| formula | space group | system | theory | remark | formation energy [eV] |
|---|---|---|---|---|---|
| Al9WTi2 | P4/mmm | neutral missing aluminum atom (site 4 of 4), supercell size: 24 atoms, reference: pure elements | PET-MAD-S 1.6 (machine-learned potential) | - | 1.34 |
| ordered In0.75Ga0.25N | P3m1 | neutral missing nitrogen atom (site 4 of 4), supercell size: 32 atoms, reference: pure elements | GGA-PBEsol | - | 1.49 |
| ordered In0.5Ga0.5S | P-6m2 | neutral missing gallium atom, supercell size: 32 atoms, reference: pure elements | PBE+D3(BJ) | - | 3.14 |
| CuPt-type In0.5Ga0.5As | - | neutral missing gallium atom, supercell size: 28 atoms, reference: pure elements | optB86b-vdW | doubtful: it includes the strain energy of another functional's geometry | 2.77 |